DFT results

## LiCuMn3Se4 [P3m1]
r²SCAN results
incompressibility: 44 GPa

## FePb2Sb [C2/m]
r²SCAN+rVV10 results
remark: the magnetic order is undecided
magnetization M: 0.69 μB per atom

## La4Cu3MoO12 [P63/mmc]
r²SCAN+U results
E_f: -2.59 eV atom⁻¹

## Li2Sr2O3 [I4/mmm]
r²SCAN results
shear elastic modulus: 49 GPa
tensile modulus: 119 GPa

## Mo3N4 [Pnnm]
r²SCAN results
magnetization M: 0.00 μB per atom

## Sc2Ag3Ge3 [Pm]
r²SCAN results
E_f: -0.40 eV atom⁻¹

## La2NbO5 [P2_1/c]
r²SCAN results
E_f: -3.41 eV atom⁻¹

## La3Mg3PdGe2 [P-62m]
r²SCAN results
volumetric mass density: 5.55 g/cm³
ΔE vs. competing phases: -44 meV atom⁻¹
E_coh per atom: 3.96 eV atom⁻¹
DOS at E_F: 0.61 per eV per atom